Computed values

Crystal	Symmetry	System	Method	D(E) averaged from about 0.2 eV below to about 0.2 eV above E_F [states/eV per atom]
NbCo6Ge6	P6/mmm	(10-11)-oriented surface, 3.7 Å film	PBEsol	0.908